Calculated properties

HSE06-D3//r2SCAN+rVV10 gives N2H4 adsorbed at the bare (010) face of β-Ga2O3 (undissociated, 0.73 molecules/nm²) (remark: the surface is metastable, as it has a lower form) an adsorption energy E_ads (negative = exothermic) of -3.14 eV.